First-principles data

alpha-quartz SiO2, silver-for-silicon substitution, charge -2, spin 1/2, about C2 symmetry, nucleus: Si with 4 O at 1.59 to 1.62 Å, 6.23 Å from the atom with the most spin, mean of 2 alike | DFT-HSE06 (remark: the isotropic part lacks core polarization) | weakest principal silicon-29 hyperfine coupling -0.67 MHz | middle principal silicon-29 HFC value by magnitude -0.73 MHz | largest-magnitude principal value of the ²⁹Si hyperfine tensor -1.08 MHz
4H-SiC, pair made of a phosphorus-for-silicon substitution and a carbon vacancy, 4H polytype, charge +1, on the C site with 4 Si at 1.88 to 1.90 Å and the Si site with 4 C at 1.89 to 1.90 Å, atom: Si with 3 C at 1.86 to 1.88 Å, 1.9 Å from the defect | PBEsol ΔSCF on r2SCAN geometries (remark: such values missed their lab check; the frozen core may make Si's shifts 10 to 20% too large; less sure, as charge may have moved towards the hole) | Si 2p binding energy shift with respect to the corresponding site in the pristine bulk 0.30 eV | Si 2p core-level shift with respect to the site-averaged pristine bulk value 0.28 eV
amorphous Al2O3 with 7.2 OH per nm², bis(tert-butylimido)bis(dimethylamido)molybdenum adsorbed on a full inhibitor layer of (dimethylamino)trimethylsilane (bound by SiMe3(NMe2) + H* → SiC3H9* + C2H7N; 2.7 per nm²), less one molecule per cell,, 1.11 nm² cell, gas at 10 Pa | transition-state theory on HSE06-D3(BJ)//r2SCAN+rVV10 (remark: not checked against measurements; crowded by its periodic images; one patch of a glass that a learned potential made; the slab has a lower form; with estimated vibrations) | log10 of the equilibrium fractional coverage by the intact molecule at 250 °C, ignoring reactions -4.9
near-interfacial H_i defect in the Al2O3-on-4H-SiC(0001) structure, 3.7 Å into the amorphous Al2O3 from interface 1, the Si face, (0001), of 4H-SiC against Al2O3, bonded to 1 O at charge +1, bonded to 2 Al at charge -1 | HISS (remark: one site in one model; a metastable level in HSE06; its depth differs with its charge; the same calculation in HSE06 missed its lab check) | ε(0/-1) − E_VBM, 4H-SiC 0.75 eV
wurtzite AlN, interstitial tungsten atom, neutral defects, 1 × 10²⁰ cm⁻³, directionally averaged | r2SCAN + T-matrix and Boltzmann transport (remark: this method missed its lab check) | lattice thermal conductivity suppression (1 − κ_L/κ_L,0) at 300 K 77 % | increase in thermal resistivity at 300 K 9.5 m K/kW
gaseous Me2C=CH2, name: isobutene | ωB97M-V//ωB97X-D3(BJ) | C 2p contribution to the orbital from which the electron is removed in vertical ionisation 87 % | H 1s contribution to the orbital from which the electron is removed in vertical ionisation 11 % | hole-orbital RMS radius (vertical ionisation) 1.5 angstrom
amorphous Ta50N32O18, spin-degenerate, interatomic distances up to the covalent bond length sum r_A + r_B plus 0.45 Å | DFT-r2SCAN (remark: a learned potential made the glass) | mean N–Ta bond distance 2.17 angstrom | mean O–Ta bond distance 2.14 angstrom | mean Ta-Ta distance 3.18 angstrom
Al3Ta(101) surface [I4/mmm, tetragonal], outer planes as cut: Ta/Al/Al/Al at depths of 0.0/0.9/1.8/2.6 Å, axes: 3.8 × 3.8 × 8.6 Å | rev-vdW-DF2 (remark: not checked against measurements) | surface energy (at mid-range chemical potentials) 3.6 J m-2 | surface energy (Al-poor limit) 3.4 J m-2 | surface energy (Al-rich limit) 3.8 J m-2